Computed values

[DD-r²SCANH with spin-orbit coupling] tetragonal PtTiO4 (space group I4_1md): computed bandgap energy = 2.14 eV
[HSE06] orthorhombic Pb2InNbO6 (space group Imm2): computed bandgap energy = 3.91 eV
[GW (G0W0 from PBE)] zinc-blende ZnTe, start: PBE: computed bandgap energy = 2.35 eV; vs observed: band gap = 2.28 eV (zincblende, 300 K)
[HSE06] rhombohedral LiNbF6 (space group R-3): computed bandgap energy = 7.63 eV
[HSE06] monoclinic Cs4Zr3Se14 (space group C2/c): computed bandgap energy = 2.29 eV
[HSE06] Rb2Se5 (space group C2/m): computed bandgap energy = 1.57 eV
[HSE06] monoclinic K2Si2O5 (space group Cc): computed bandgap energy = 6.17 eV
[DD-r²SCANH with spin-orbit coupling] SrGa2Ge2O8 (space group P21/c): computed bandgap energy = 7.15 eV